DFT results

Mn1 Pd1 Ti4 (No. 123) by r2SCAN -> titanium 3d occupation number per atom 2.9, band center ε_3d − E_F of occupied Ti states -1.33 eV, manganese 3d occupation number per atom 5.8, band center ε_3d − E_F of occupied Mn states -2.19 eV, palladium 4d occupation number per atom 9.2, band center ε_4d − E_F of occupied Pd states -4.07 eV
ordered In0.2Ga0.6Al0.2 (No. 12) by r2SCAN -> L* 94, CIELAB red-green coordinate a* 0.00, CIELAB b* -1, C* (CIELAB color) 1
C1 In1 Ti3 (No. 63) by r2SCAN -> carbon 2p occupation number per atom 3.4, band center ε_2p − E_F of occupied C states -3.53 eV
C24H22Mn3N28 (C2) by r2SCAN+rVV10 -> magnetic moment 0.1 Bohr magnetons per atom